First-principles data

transition-state theory on optB88-vdW//r2SCAN+rVV10 (no better than guessing on published processes) gives the initial uptake of tricarbonyl(trimethylenemethane)ruthenium after the inhibitor aniline (100 Pa; a full layer wherever it stays) on bare C54-TiSi<sub>2</sub>(001) substrate against an amorphous SiO<sub>2</sub> substrate with 4.1 × 10¹⁴ OH/cm² (under 10 Pa of precursor) (remark: r2SCAN+rVV10 missed its lab check on sticking probabilities; first steps on ideal surfaces, not a film's selectivity; one patch of a glass that a learned potential made; the limits are for a further step that takes 1 s or no time; the reference surface relaxed to a lower form; the slab has a lower form; this approach missed its lab check on selectivity; uptake on TiSi2(001) is rough) a lower-bound estimate of the decadic logarithm of the uptake-rate ratio of TiSi<sub>2</sub>(001) to SiO<sub>2</sub> at 250 °C of -35.2, a lower-bound estimate of the decadic logarithm of the uptake-rate ratio of TiSi<sub>2</sub>(001) to SiO<sub>2</sub> at 350 °C of -29.6, an upper limit of the common logarithm of the ratio of the uptake rate on the (001) surface of TiSi<sub>2</sub> to that on SiO<sub>2</sub> at 250 °C of -33.0 and an upper limit of the common logarithm of the ratio of the uptake rate on the (001) surface of TiSi<sub>2</sub> to that on SiO<sub>2</sub> at 350 °C of -25.7.